At the r2SCAN meta-GGA level, tetragonal Pt5YCa4 [#123] shows a plasma frequency of 4.80 eV, a rms Fermi velocity of 9.80 ×10⁵ m/s, a resistivity times mean free path of 21.5 ×10⁻¹⁶ Ω m², a lowest plasma frequency of 4.47 eV, a highest plasma frequency of 4.96 eV and a resistivity times mean free path along best axis of 19.9 ×10⁻¹⁶ Ω m².